DFT results

Task: estimate the hybrid DFT (HSE06) result for a Si vacancy near the interface of SiO2 on 4H-SiC(11-20) (4H-SiC region, 3.8 Å from interface no. 2, 4 C in the site's first coordination shell) (remark: one site in one model; this method missed its lab check).
Answer: isotropic C-13 hyperfine parameter of the atom with the largest spin population, charge -3 134.8 MHz